a free-standing (111) film of 5 cation layers cut from polar orthorhombic (Pca21) ZrO2, polar axis c, with 2 × (O replaced by NH) on each face per 46 Å² cell by one-shot HSE06 on r2SCAN+rVV10 orbitals and geometries (remark: not checked against measurements; sensitive to the arrangement of H; the k-mesh can miss a band edge) -> electron affinity (from the bulk band edge, polarization's negative face) 1.83 eV
a free-standing (011) film of 8 cation layers cut from monoclinic (P21/c) Hf0.5Zr0.5O2, Hf and Zr in alternate planes, with 1 × (O added as a peroxide) on each face per 38 Å² cell by one-shot HSE06 on r2SCAN+rVV10 orbitals and geometries (remark: not checked against measurements; the k-mesh can miss a band edge) -> electron affinity (from the bulk band edge, face with the higher vacuum level) 2.90 eV, electron affinity (from the bulk band edge, face with the lower vacuum level) 2.76 eV